Simulation summary

compound  symmetry  system  method  surface energy per unit area [J m⁻²]
TiPdGe  P-62m  (10-10) surface, 18.9 Å film  DFT-PBEsol  1.8